Calculated properties

Task: estimate the rev-vdW-DF2 result for cyclo-[CH(CH2CH3)CH2CH2CH2CH2] on Al-terminated Ni2Al3(10-11) (remark: this method missed its lab check on binding energies).
Answer: harmonic free energy of adsorption at 10 Pa (200 °C) 0.64 eV, harmonic free energy of adsorption at 10 Pa (300 °C) 0.89 eV and harmonic free energy of adsorption at 10 Pa (400 °C) 1.13 eV

Task: estimate the PBEsol on r2SCAN+rVV10 geometries result for a shorted capacitor of polar (Pca21) Hf0.5Zr0.5O2 (001) between W(110) electrodes (8 cation planes thick, ordered alloy, bcc W strained to fit the film, abrupt single-domain model, polarization counted from cubic fluorite, with Nb in place of all the outermost cations and 1/2 O added for each outermost cation at its top interface, at the bottom electrode) (remark: the same calculation in r2SCAN+rVV10 missed its lab check; includes any change in the interface's bonding).
Answer: change in the electron barrier on polarization switching (pointing away from the electrode minus toward it) -0.47 eV